First-principles data

With HSE06 (partly with r²SCAN force constants) + T-matrix and Boltzmann transport, we obtain for C in an interstitial position in beta-Ga2O3 (defect charge +4, conc. 1E20 cm-3, w/o free-carrier scattering, directional avg.) (remark: the same calculation in r2SCAN missed its lab check on dopants that give free carriers; the defect's scattering is probably a little low; rough, as a distortion around the defect is nearly unstable) a lattice thermal conductivity at room temperature with a boundary scattering length of 20 nm of 3.98 W/m-K, a lattice thermal conductivity at room temperature with a boundary scattering length of 100 nm of 5.38 W/m-K and a lattice thermal conductivity at room temperature with a boundary scattering length of 1000 nm of 7.05 W/m-K. With r²SCAN + T-matrix and Boltzmann transport, we obtain for Si substituting for In in w-InN (direction-averaged, defect charge +1, carrier-phonon scattering not included) (remark: this method missed its lab check on dopants that give free carriers; the defect's scattering is probably a little low) a κph (T = 300 K, n_def = 1 × 10¹⁷ cm⁻³) of 117 W/m-K, a lattice thermal conductivity (LTC) with 1 × 10^18 defects/cm^3 at room temperature of 115 W/m-K, a κph (T = 300 K, n_def = 1 × 10¹⁹ cm⁻³) of 100 W/m-K, a phononic thermal conductivity at room temperature with 1 × 10²⁰ defects per cubic centimeter of 60.0 W/m-K and a κph (T = 300 K, n_def = 1 × 10²¹ cm⁻³) of 22.5 W/m-K. Calculations on Mo substituting for Al in wurtzite AlN (charge state -1, 4 unpaired electrons, free-carrier scattering neglected, directionally averaged) with PBEsol (partly with r²SCAN force constants) + T-matrix and Boltzmann transport (remark: the same calculation in r2SCAN missed its lab check on dopants that give free carriers; the defect's scattering is probably a little low; leaves out scattering by the defect's spin or reorientation; rough, as an atom is too loosely held to be harmonic; rough, as its distortion may be an artifact of one k-point) yield a κph (T = 300 K, n_def = 1 × 10¹⁷ cm⁻³) of 311 W/m-K, a lattice thermal conductivity (LTC) with 1 × 10^18 defects/cm^3 at room temperature of 296 W/m-K, a κph (T = 300 K, n_def = 1 × 10¹⁹ cm⁻³) of 226 W/m-K, a phononic thermal conductivity at room temperature with 1 × 10²⁰ defects per cubic centimeter of 95.7 W/m-K and a κph (T = 300 K, n_def = 1 × 10²¹ cm⁻³) of 24.1 W/m-K. Calculations on S substituting for N in beta-Si3N4 (N 2c site on the threefold axis, -1 charge state, free-carrier scattering neglected, defect concentration 1 × 10²⁰ cm⁻³, directionally averaged) with HSE06 (partly with r²SCAN force constants) + T-matrix and Boltzmann transport (remark: the same calculation in r2SCAN missed its lab check on dopants that give free carriers; the defect's scattering is probably a little low; this method makes the pure crystal's conductivity far too high) yield a lattice thermal conductivity at room temperature with a boundary scattering length of 20 nm of 17.2 W/m-K, a lattice thermal conductivity at room temperature with a boundary scattering length of 100 nm of 33.6 W/m-K and a lattice thermal conductivity at room temperature with a boundary scattering length of 1000 nm of 63.7 W/m-K.